First-principles data

the appearance of H⁺ from gaseous PbH2 under electron impact (co-products: PbH + 2 e⁻) was studied in CCSD(T)//ωB97X-D3(BJ) (remark: not checked against measurements), where its thermochemical onset at 0 K equals 15.76 eV.
the gas-phase DEA reaction e⁻ + IrCl → Ir + Cl⁻ was studied in B2GP-PLYP-D3(BJ)//ωB97X-D3(BJ) (remark: not checked against measurements), where its thermochemical onset at 0 K equals -0.05 eV.
Within CCSD(T)//ωB97X-D3(BJ), the appearance of I⁺ from gaseous NiOI under electron impact (co-products: NiO + 2 e⁻) (remark: not checked against measurements; includes a large, rough spin-orbit shift) is found to have a thermochemical onset at 0 K of 12.33 eV.
the gas-phase dissociative electron attachment e⁻ + SiMe2Cl2 → SiMeCl2 + CH3⁻ was studied in PBE0-D3(BJ)//ωB97X-D3(BJ) (remark: not checked against measurements), where its thermochemical onset at 0 K equals 3.91 eV.